Computed values

r2SCAN+rVV10 predicts that Al-doped monoclinic ZrO₂ (P21/c) with Al on 6.25% of cation sites and charge-compensating vacancies on 1.56% of O sites (in-plane lattice fixed to the polar phase's (001) plane at +3% biaxial strain, most stable orientation of this phase, one Zr₃₀Al₂O₆₃ special quasirandom structure) has a mass density of 5.571 g/cm3 and an ω_eff of the polar phonons of 343 cm⁻¹. one-shot HSE06 on r2SCAN+rVV10 orbitals and geometries predicts that a free-standing θ-Al₂O₃(010) slab (C2/m) with 9 cation layers (indices in the a, b, c = 11.8, 2.9, 5.6 Å setting, adsorbate-free) (remark: not checked against measurements; the k-mesh can miss a band edge) has an average bulk-based EA of the two surfaces of 1.84 eV. DFT (PBEsol) predicts that aluminum- and yttrium-doped Pca2_1 Hf₀.₅Zr₀.₅O₂ with the two dopants on 3.12% and 3.12% of the cation sites respectively and 1.56% of the O sites vacant for charge compensation (at zero stress, single quasirandom Hf₁₅Zr₁₅AlYO₆₃ supercell without domain walls, tensor axes: 1 long axis, 3 along P (P = 0 in fluorite)) (remark: not checked against measurements) has an e33 of -1.42 C m⁻², an e31 of -1.56 C m⁻², an e32 of -1.52 C m⁻², an e15 of -0.19 C m⁻² and an e24 of 0.79 C m⁻². B3LYP-D4/C-PCM with no outer waters predicts that aqueous [HfF(H2O)7]³⁺ (dodecahedral, singlet) has an O–H bond length for the most positively charged H of 0.973 Å, a zero-point energy correction of 468.1 kJ mol⁻¹ and a Hf coordination number of 8.